Simulation summary

At the DFT (PBEsol) level, CsK3H4S2Se2 (space group P1) shows a hole mass (harmonic mean over directions) of 0.930 m_e, a median energy of the optical transitions of 7.390 eV and an energy of mixing from Cs2H2SSe and K2H2SSe in the P-1 structure of 13.30 meV/atom. At the hybrid DFT (HSE06) level, LiK5Sb2 (space group R-3m, #166) (remark: doubtful) shows a hole mass (harmonic mean over directions) of 1.079 m_e. According to rSCAN, SnPbTe2 (space group Amm2, #38) (remark: doubtful) has a hole mass (harmonic mean over directions) of 0.143 m_e. In experiments on Pb0.50Sn0.50Te (alloy, NaCl type, Fm-3m), the hole mass is 0.385 m_e (4.5e+20 carriers per cm³, 77 K, susceptibility mass, p-type, Drude fit, infrared reflectivity). According to HLE16, Sn3Ge3N8 (space group Imm2) has a hole mass (harmonic mean over directions) of 0.926 m_e. According to GAM, BiCuTlCl6 (space group C2, #5) has a hole mass (harmonic mean over directions) of 1.666 m_e and a largest spin moment on one atom of 0.454 μB. According to DFT-LDA, Ag3TeSe2SF (space group Cm) has a hole mass (harmonic mean over directions) of 0.638 m_e. According to DFT (PBEsol), Al2ScB3N6 (space group P31m, #157) (remark: doubtful) has a hole mass (harmonic mean over directions) of 2.294 m_e. According to TASK, HfCa3Sr3O8 (space group C2/m, #12) (remark: doubtful) has a hole mass (harmonic mean over directions) of 1.213 m_e. According to rev-vdW-DF2, a sheet of TaO2I (space group Cmcm) (1 layer) has a hole mass (harmonic mean over directions) of 0.626 m_e. According to mBEEF, NbTaSr3O8 (space group R3m, #160) has a hole mass (harmonic mean over directions) of 2.396 m_e and a median energy of the optical transitions of 9.321 eV. According to DFT (r2SCAN), TiMnRhGe (space group F-43m) has a hole mass (harmonic mean over directions) of 0.322 m_e, a shear modulus (Hill average) of 116.8 GPa, a Young's modulus (Hill average) of 298.2 GPa, an elastic constant C11 of 377.3 GPa and an elastic constant C12 of 145.2 GPa. According to r²SCAN+D3(BJ), 1T-PtS2 (space group P-3m1, #164) (remark: doubtful) has a hole mass (harmonic mean over directions) of 1.203 m_e.